Computed values

NiFeScSi2 (No. 119) | r²SCAN | electron occupation of the 3d subshell per scandium atom: 1.9 | barycentre of the filled part of the Sc 3d band referenced to the Fermi energy: -2.21 eV | electron occupation of the 3d subshell per iron atom: 7.0 | barycentre of the filled part of the Fe 3d band referenced to the Fermi energy: -1.97 eV | electron occupation of the 3d subshell per nickel atom: 8.9 | barycentre of the filled part of the Ni 3d band referenced to the Fermi energy: -2.52 eV
SnMgLa2 (No. 123) | r²SCAN | electron occupation of the 5d subshell per lanthanum atom: 2.4 | barycentre of the filled part of the La 5d band referenced to the Fermi energy: -1.51 eV | electron occupation of the 4f subshell per lanthanum atom: 0.1 | barycentre of the filled part of the La 4f band referenced to the Fermi energy: -0.98 eV | electron occupation of the 5s subshell per tin atom: 1.4 | barycentre of the filled part of the Sn 5s band referenced to the Fermi energy: -7.14 eV
W2AmCsO8 (No. 15) | r²SCAN | electron occupation of the 5d subshell per tungsten atom: 3.1 | occupied W 5d band center relative to the valence band maximum: -5.45 eV | electron occupation of the 2p subshell per oxygen atom: 4.8 | occupied O 2p band center relative to the valence band maximum: -3.78 eV
Rb2UPuSe6 (Fm-3m) | r2SCAN+rVV10 | electron occupation of the 5f subshell per plutonium atom: 5.1 | barycentre of the filled part of the Pu 5f band referenced to the Fermi energy: -1.71 eV | electron occupation of the 4p subshell per selenium atom: 4.4 | barycentre of the filled part of the Se 4p band referenced to the Fermi energy: -2.20 eV
Sr3PoO6 (No. 14) | r²SCAN | electron occupation of the 6p subshell per polonium atom: 1.3 | occupied Po 6p band center relative to the valence band maximum: -4.00 eV | electron occupation of the 2p subshell per oxygen atom: 5.2 | occupied O 2p band center relative to the valence band maximum: -1.34 eV
GaRh3Ti2 (No. 164) | r²SCAN | electron occupation of the 4p subshell per gallium atom: 2.4 | barycentre of the filled part of the Ga 4p band referenced to the Fermi energy: -4.20 eV
Ga4Zn4Sc3 (No. 71) | r²SCAN | electron occupation of the 4p subshell per gallium atom: 2.9 | barycentre of the filled part of the Ga 4p band referenced to the Fermi energy: -3.19 eV
BaFe2IrO8 (No. 12) | r2SCAN+U | electron occupation of the 2p subshell per oxygen atom: 4.9 | barycentre of the filled part of the O 2p band referenced to the Fermi energy: -3.79 eV
Ag6YO8Cl (No. 225) | r²SCAN | electron occupation of the 2p subshell per oxygen atom: 4.9 | barycentre of the filled part of the O 2p band referenced to the Fermi energy: -3.97 eV
Al3Fe8Nb (No. 156) | r²SCAN | electron occupation of the 4d subshell per niobium atom: 4.4 | barycentre of the filled part of the Nb 4d band referenced to the Fermi energy: -2.63 eV | electron occupation of the 3d subshell per iron atom: 6.8 | barycentre of the filled part of the Fe 3d band referenced to the Fermi energy: -2.46 eV | electron occupation of the 3p subshell per aluminum atom: 2.5 | barycentre of the filled part of the Al 3p band referenced to the Fermi energy: -3.81 eV
YKGeS3 (No. 11) | r2SCAN+rVV10 | electron occupation of the 3p subshell per potassium atom: 6.0 | occupied K 3p band center relative to the valence band maximum: -13.80 eV | electron occupation of the 4d subshell per yttrium atom: 1.8 | electron occupation of the 4s subshell per germanium atom: 1.6 | occupied Ge 4s band center relative to the valence band maximum: -7.25 eV | electron occupation of the 4p subshell per germanium atom: 2.1
ZrPTe (No. 129) | r2SCAN+rVV10 | electron occupation of the 5p subshell per tellurium atom: 4.4 | barycentre of the filled part of the Te 5p band referenced to the Fermi energy: -3.31 eV
Al3PdLa (No. 119) | r²SCAN | electron occupation of the 5d subshell per lanthanum atom: 2.2 | barycentre of the filled part of the La 5d band referenced to the Fermi energy: -1.91 eV | electron occupation of the 4f subshell per lanthanum atom: 0.1 | barycentre of the filled part of the La 4f band referenced to the Fermi energy: -1.60 eV | electron occupation of the 4d subshell per palladium atom: 9.3 | barycentre of the filled part of the Pd 4d band referenced to the Fermi energy: -3.23 eV
CaMnRuAs2 (I-4m2) | r²SCAN | electron occupation of the 3d subshell per manganese atom: 5.7 | barycentre of the filled part of the Mn 3d band referenced to the Fermi energy: -3.02 eV | electron occupation of the 4d subshell per ruthenium atom: 7.5 | barycentre of the filled part of the Ru 4d band referenced to the Fermi energy: -2.66 eV | electron occupation of the 4s subshell per arsenic atom: 1.7 | barycentre of the filled part of the As 4s band referenced to the Fermi energy: -11.91 eV
GaBF4 (No. 121) | r²SCAN | electron occupation of the 4s subshell per gallium atom: 1.9 | occupied Ga 4s band center relative to the valence band maximum: -1.10 eV | electron occupation of the 4p subshell per gallium atom: 0.3 | occupied Ga 4p band center relative to the valence band maximum: -4.27 eV | electron occupation of the 2p subshell per boron atom: 0.8 | occupied B 2p band center relative to the valence band maximum: -6.31 eV
Sr8P2N3 (No. 12) | r2SCAN+rVV10 | electron occupation of the 3p subshell per phosphorus atom: 4.9 | barycentre of the filled part of the P 3p band referenced to the Fermi energy: -1.98 eV | electron occupation of the 2p subshell per nitrogen atom: 4.8 | barycentre of the filled part of the N 2p band referenced to the Fermi energy: -1.85 eV
Be4B (No. 129) | r²SCAN | electron occupation of the 2p subshell per boron atom: 2.7 | barycentre of the filled part of the B 2p band referenced to the Fermi energy: -4.16 eV
BiSrRbCl6 (No. 163) | r2SCAN+rVV10 | electron occupation of the 4p subshell per rubidium atom: 6.0 | occupied Rb 4p band center relative to the valence band maximum: -8.52 eV | electron occupation of the 6s subshell per bismuth atom: 2.0 | occupied Bi 6s band center relative to the valence band maximum: -8.53 eV | electron occupation of the 6p subshell per bismuth atom: 1.8 | electron occupation of the 3p subshell per chlorine atom: 5.6
KLiTlI3 (P21/m) | r2SCAN+rVV10 | electron occupation of the 3p subshell per potassium atom: 6.0 | occupied K 3p band center relative to the valence band maximum: -13.13 eV | electron occupation of the 6s subshell per thallium atom: 2.0 | occupied Tl 6s band center relative to the valence band maximum: -3.76 eV | electron occupation of the 6p subshell per thallium atom: 0.9 | electron occupation of the 5p subshell per iodine atom: 5.5
Pd2Ni2TiZrHfAs4 (No. 6) | r²SCAN | electron occupation of the 3d subshell per nickel atom: 8.9 | barycentre of the filled part of the Ni 3d band referenced to the Fermi energy: -2.42 eV | electron occupation of the 4d subshell per palladium atom: 9.2 | barycentre of the filled part of the Pd 4d band referenced to the Fermi energy: -3.70 eV | electron occupation of the 4s subshell per arsenic atom: 1.6 | barycentre of the filled part of the As 4s band referenced to the Fermi energy: -12.22 eV
B2 ScIr (Pm-3m) | r²SCAN | electron occupation of the 3d subshell per scandium atom: 1.9 | barycentre of the filled part of the Sc 3d band referenced to the Fermi energy: -3.17 eV | electron occupation of the 5d subshell per iridium atom: 8.1 | barycentre of the filled part of the Ir 5d band referenced to the Fermi energy: -3.26 eV
La2SbSe5 (No. 55) | r2SCAN+rVV10 | electron occupation of the 5d subshell per lanthanum atom: 1.8 | electron occupation of the 4f subshell per lanthanum atom: 0.2 | barycentre of the filled part of the La 4f band referenced to the Fermi energy: -1.84 eV | electron occupation of the 5s subshell per antimony atom: 1.8 | barycentre of the filled part of the Sb 5s band referenced to the Fermi energy: -8.89 eV | electron occupation of the 5p subshell per antimony atom: 2.5
La4N3 (No. 166) | r2SCAN+rVV10 | electron occupation of the 5d subshell per lanthanum atom: 1.6 | barycentre of the filled part of the La 5d band referenced to the Fermi energy: -2.47 eV | electron occupation of the 4f subshell per lanthanum atom: 0.2 | barycentre of the filled part of the La 4f band referenced to the Fermi energy: -2.53 eV | electron occupation of the 2p subshell per nitrogen atom: 3.9 | barycentre of the filled part of the N 2p band referenced to the Fermi energy: -3.04 eV
Ba3Ce2C5O15F2 (No. 12) | r2SCAN+U | electron occupation of the 2p subshell per carbon atom: 1.3 | occupied C 2p band center relative to the valence band maximum: -7.88 eV | electron occupation of the 2p subshell per oxygen atom: 4.7 | occupied O 2p band center relative to the valence band maximum: -5.03 eV | electron occupation of the 2p subshell per fluorine atom: 5.6 | occupied F 2p band center relative to the valence band maximum: -4.88 eV
In6AgSc5 (No. 71) | r²SCAN | electron occupation of the 3d subshell per scandium atom: 1.9 | barycentre of the filled part of the Sc 3d band referenced to the Fermi energy: -1.43 eV | electron occupation of the 4d subshell per silver atom: 9.8 | barycentre of the filled part of the Ag 4d band referenced to the Fermi energy: -4.96 eV | electron occupation of the 5s subshell per indium atom: 1.2 | barycentre of the filled part of the In 5s band referenced to the Fermi energy: -5.83 eV
Ni5SiBi (No. 123) | r²SCAN | electron occupation of the 6p subshell per bismuth atom: 3.6 | barycentre of the filled part of the Bi 6p band referenced to the Fermi energy: -5.03 eV
Rh6Ni5W (No. 12) | r²SCAN | electron occupation of the 5d subshell per tungsten atom: 4.7 | barycentre of the filled part of the W 5d band referenced to the Fermi energy: -3.69 eV | electron occupation of the 3d subshell per nickel atom: 8.7 | barycentre of the filled part of the Ni 3d band referenced to the Fermi energy: -2.13 eV | electron occupation of the 4d subshell per rhodium atom: 8.3 | barycentre of the filled part of the Rh 4d band referenced to the Fermi energy: -3.04 eV
Sc2MgCBi (No. 123) | r²SCAN | electron occupation of the 3d subshell per scandium atom: 1.9 | barycentre of the filled part of the Sc 3d band referenced to the Fermi energy: -2.85 eV | electron occupation of the 2p subshell per carbon atom: 3.8 | barycentre of the filled part of the C 2p band referenced to the Fermi energy: -3.12 eV | electron occupation of the 6s subshell per bismuth atom: 1.7 | barycentre of the filled part of the Bi 6s band referenced to the Fermi energy: -12.19 eV
Al4ZnNi2Zr (No. 139) | r²SCAN | electron occupation of the 4d subshell per zirconium atom: 3.6 | barycentre of the filled part of the Zr 4d band referenced to the Fermi energy: -1.87 eV | electron occupation of the 3d subshell per nickel atom: 9.0 | barycentre of the filled part of the Ni 3d band referenced to the Fermi energy: -2.36 eV | electron occupation of the 3d subshell per zinc atom: 9.9 | barycentre of the filled part of the Zn 3d band referenced to the Fermi energy: -7.27 eV
HgNa2Cs3F9 (No. 164) | r²SCAN | electron occupation of the 5p subshell per cesium atom: 5.9 | barycentre of the filled part of the Cs 5p band referenced to the Fermi energy: -5.02 eV | electron occupation of the 5d subshell per mercury atom: 9.3 | barycentre of the filled part of the Hg 5d band referenced to the Fermi energy: -6.22 eV | electron occupation of the 2p subshell per fluorine atom: 5.7 | barycentre of the filled part of the F 2p band referenced to the Fermi energy: -1.89 eV
InSc2YO (No. 123) | r²SCAN | electron occupation of the 5p subshell per indium atom: 2.7 | barycentre of the filled part of the In 5p band referenced to the Fermi energy: -2.32 eV | electron occupation of the 2p subshell per oxygen atom: 4.9 | barycentre of the filled part of the O 2p band referenced to the Fermi energy: -6.85 eV
Mg6Ni2In (Immm) | r²SCAN | electron occupation of the 3d subshell per nickel atom: 9.1 | barycentre of the filled part of the Ni 3d band referenced to the Fermi energy: -1.65 eV | electron occupation of the 5s subshell per indium atom: 1.6 | barycentre of the filled part of the In 5s band referenced to the Fermi energy: -6.01 eV | electron occupation of the 5p subshell per indium atom: 3.7 | barycentre of the filled part of the In 5p band referenced to the Fermi energy: -2.68 eV